Simulation summary

In experiments on GeO2 (P41212), a = 4.99, c = 7.06 Å (α-cristobalite type). We ran r2SCAN on alpha-cristobalite GeO$_{2}$ in P4$_{1}$2$_{1}$2 and found that its a-axis lattice constant is 4.980 Å and its lattice parameter c is 7.124 Å.
When Se$_\text{S}$ (5-fold site) in Na$_{3}$POS$_{3}$ in Cmc2$_{1}$ (doped with 4.17% selenium) is calculated with PBEsol, the calculated largest energy gap near the Fermi level is 2.768 eV and the calculated gap between the highest occupied and lowest unoccupied levels is 2.768 eV.
We ran HSE06 on Ge$_\text{Ga}$ in Sc$_{2}$Pt$_{2}$Ga in Immm (site fraction 1/6) and found that its energy of substitution is 0.31 eV.
When AuIn4Sb in R-3m is calculated with HSE06 (remark: doubtful: it includes the strain energy of another functional's geometry), the E$_{form}$ is -0.10 eV/atom.